r2SCAN run on CoPtGeSi (Pmc21), nickel on the cobalt site (Ni_Co), sublattice concentration 1/8 finished: unit cell dimension a = 3.473 angstrom, b-axis length = 5.969 angstrom, c-axis length = 5.349 angstrom, doped-site bond distance d_avg, averaged over the 10 nearest neighbours = 2.562 angstrom, relative variation of the volume per atom = 0.181 %
SOGGA run on Ti2Co3Ir3 (R-3m) finished: elastic stiffness coefficient c33 = 558.0 GPa, elastic stiffness coefficient c44 = 127.8 GPa, Poisson's ratio (Voigt–Reuss–Hill average) = 0.274, polycrystalline longitudinal elastic wave velocity vl = 5.941 km/s, polycrystalline shear wave velocity = 3.314 km/s, θD from elastic constants = 471.5 K
optB88-vdW run on ZrTi2NbN4 (P4mm), hafnium on the titanium site (Hf_Ti) (site 1 of 2), sublattice concentration 1/8 (remark: doubtful: it includes the strain energy of another functional's geometry) finished: energy of substitution = 0.1 eV
PBEsol run on BaSr2Au6, (10-10)-oriented slab, approximately 7 Å in thickness, {11-20}-oriented in the parent hexagonal frame, silver in place of the outermost gold finished: E_vac − EF = 3.5 eV
r2SCAN run on Y3Sc4AlN8 (P2), neutral scandium vacancy (V_Sc) (site 1 of 4), cell size N_atoms = 32 (remark: doubtful: the cells may be in different spin or electronic states, so their differences needn't come from the stated change) finished: computed widest gap in the density of states around EF = 0.915 eV, computed E_gap (HOMO-LUMO) = 0.000 eV
PBEsol run on (101) RhCo2 surface (P4/nmm), 10.0 Å thick film finished: E_vac − EF = 4.7 eV
HSE06 run on Ba2Mn2AlIn5 (I4/mmm) (remark: not the ground state) finished: magnetization M = 0.5 μ_B/atom
r2SCAN run on Fr3RbCuAg3 (Fmmm) finished: calculated density = 5.519 g cm⁻³, average nearest-neighbor distance = 3.763 angstrom, unit cell dimension a = 8.821 angstrom, b-axis length = 12.48 angstrom, c-axis length = 24.97 angstrom, mean bond length at the Ag site for 8-fold coordination = 3.824 angstrom
PBEsol run on YAgSSe (P21) finished: Voigt–Reuss–Hill shear modulus = 30.53 GPa, Young's modulus (Voigt–Reuss–Hill average) = 79.08 GPa, Poisson's ratio (Voigt–Reuss–Hill average) = 0.295, polycrystalline longitudinal elastic wave velocity vl = 4.272 km/s, polycrystalline shear wave velocity = 2.304 km/s, θD from elastic constants = 272.4 K
r2SCAN run on Ti6CN2 (P42/mnm), oxygen on the nitrogen site (O_N), sublattice concentration 1/8 finished: near-Fermi-level density of states (DOS, window half-width ≈ 0.4 eV) = 0.493 states/eV per atom
DD-r2SCANH run on ordered Cd0.5Zn0.5S (Pmm2), neutral interstitial oxygen atom (O_i), cell size N_atoms = 24 finished: computed widest gap in the density of states around EF = 2.755 eV, computed E_gap (HOMO-LUMO) = 2.755 eV
HSE06+D3 run on ZrPtSSe3 (Cm) finished: computed direct gap Eg,dir = 1.334 eV, harmonic mean of the directional hole effective masses = 0.644 mₑ
PBEsol run on RaCa2Sb2 (P-3m1), tellurium on the antimony site (Te_Sb), sublattice concentration 1/12 finished: energy of substitution = -0.5 eV
rVV10 run on Hf3S2SeTe3 (P31m) finished: elastic stiffness coefficient c33 = 40.01 GPa, elastic stiffness coefficient c44 = 10.23 GPa, Poisson's ratio (Voigt–Reuss–Hill average) = 0.243
PBEsol run on Gd2SnS5 (Pbam), Hf substituting for Gd, 1 in 8 finished: energy of substitution = 1.6 eV
DD-PBE0 run on anatase TiO2 (I41/amd), Lu substituting for Ti, 1 in 10 (remark: doubtful: the k-mesh, or the interpolation on it, may be too coarse) finished: total spin magnetic moment of the cell = 0.499 μ_B, maximum site-projected spin moment = 0.045 μ_B